First-principles data

According to B3LYP-D4/C-PCM with 12 explicit outer waters, [Zn(OH)3(H2O)]⁻ in aqueous solution (tetrahedral geometry, singlet state) has an average zinc–hydroxide bond distance of 1.960 Å, a Zn–water bond distance (avg.) of 2.111 Å, a mean number of H-bonds donated by the solute to the outer waters of 4.3 and a ⟨n_HB⟩ accepted from outer-shell waters of 6.